AuCu [I41/amd, No. 141], (001) facet, 12.0 Å thick film by HSE (remark: doubtful: it includes the strain energy of another functional's geometry) -> surface energy σ 1.11 J m⁻²
TaPd2Cu [I4/mmm, No. 139], neutral copper-on-palladium antisite defect (Cu_Pd), 32-site supercell, all Δμ = 0 relative to the elemental phases by r²SCAN+D3(BJ)-ATM -> formation enthalpy 1.29 eV
BaPdS2 [Cmcm], (110) surface, 5.7 Å film by HSEsol (remark: doubtful: it includes the strain energy of another functional's geometry) -> surface energy σ 0.40 J m⁻²
Zn5S2SeTe2 [R3m, No. 160] by r²SCAN -> hole effective mass mh* harmonically averaged over directions 0.312 m0